First-principles data

Within DFT-r2SCAN, ZrPtZn in Pnma, orthorhombic is found to have an absorption cross section per unit volume of a small sphere in water from 400 to 700 nm of 17 μm²/μm³ and an absorption cross section per unit volume of a small sphere in water from 700 to 1350 nm of 4.4 μm²/μm³. Within r2SCAN+U, Mn3Ti(PO4)4 in Pm, monoclinic is found to have a saturation magnetic polarisation Js of 0.20 T. LiBiO2 in P4/nmm, tetragonal was studied in r2SCAN+rVV10, where its electron effective mass m* equals 0.23 m0. Within DFT-r2SCAN, YScOSe2 in P4/nmm, tetragonal is found to have a selenium 4p occupation number per atom of 4.8 and a centroid of the occupied Se 4p PDOS (E_VBM = 0) of -2.27 eV.